Simulation summary

amorphous Al2O3 with 7.2 F per nm², C atom (bonded to O and 2 C; one of 2 alike) of intact adsorbed acetylacetone (enol), coverage 0.90 per nm²
functional: PBEsol ΔSCF on r²SCAN+rVV10 geometries
remark: not checked against measurements; one small patch, and a learned potential made the glass; the surface is metastable, as it has a lower form; less sure, as electrons probably drifted into a level that the hole pulls down
core-level C 1s binding-energy shift (relative to C bonded to O and 2 C in gaseous Hacac, 1.25, 1.43 and 1.50 Å from its heavy neighbours): 0.97 eV

rock-salt MgO, C-on-O substitution (C_O), charge 0, spin 1, about D3d symmetry, nucleus: Mg with 5 O at 2.04 to 2.14 Å and 1 C at 2.18 Å, 2.18 Å from the atom with the most spin, mean of 6 alike
functional: DD-PBE0 on HSE06 geometries
remark: the isotropic part lacks core polarization
isotropic ²⁵Mg hyperfine coupling a: -4.20 MHz
axial ²⁵Mg hyperfine coupling b (A∥ = a + 2b): -1.02 MHz

Mo in Im-3m, F-O pair (F off-centre on a vacant Mo site and interstitial O), 108-site supercell, 2.58 Å apart, sharing no host neighbours, F beside 4 Mo, O beside 5 Mo
functional: RPBE on rescaled r²SCAN geometries
remark: not checked against measurements; may include binding to the vacancy beside F; the interaction reaches far, so further shells and periodic images may matter
binding energy (positive if they attract): 1.294 eV

V_O+H complex in a-InWO with In:W = 14:1, q = +1, H–W = 1.78 Å, nearest O at 2.41 Å from H
functional: DFT (r2SCAN)
remark: a learned potential made the glass; this method's wavenumbers just missed their lab check
highest harmonic wavenumber of H: 1696 cm-1
Bader charge of H: -0.42 e

near-interfacial V_O in an amorphous Al2O3/InGaZnO4 bilayer, both layers amorphous, at a depth of 6.4 Å in amorphous InGaZnO4 from interface 1, with 2 In and 2 Zn nearest neighbors, E_F = E_VBM of a-InGaZnO4, relative to molecular O2
functional: DFT (r2SCAN)
remark: one site in one model; the defect moves or rebonds away from this site; not converged with the cell's size; a lower structure may be missing; not checked against measurements
formation energy (charge +2): -0.98 eV

fragmentation of gaseous GeH3(CF3) into GeH3 and CF3⁻ upon electron capture
functional: PBE0-D3(BJ)//ωB97X-D3(BJ)
remark: not checked against measurements
thermochemical threshold energy at 0 K: 1.61 eV

aqueous cleavage of the Si-H bond of Si(SiH3)3-H (a cluster model of silicon) by HF with HCl, explicit solvation by 3 extra waters, 1 molar etchant in preassociated form, direct channel, not via an adduct
functional: ωB97M-V/C-PCM//B3LYP-D4
remark: this method missed its lab check
Gibbs energy of the reactant complex relative to the separated reactants (25 °C): 36.5 kJ/mol
Gibbs energy of the transition state relative to the separated reactants (Si-F forms, Si-H breaks and 2 H transfers, 25 °C): 107.8 kJ/mol
Gibbs energy of the product complex relative to the separated reactants (25 °C): -37.0 kJ/mol

gas-phase reaction ScBr3 + N2H4 → Sc(NH2NH)Br2 + HBr
functional: r²SCAN-D4//ωB97X-D3(BJ)
remark: the same calculation in ωB97M-V missed its lab check on transition metals' reaction enthalpies
reaction enthalpy at 298 K: 18.5 kJ/mol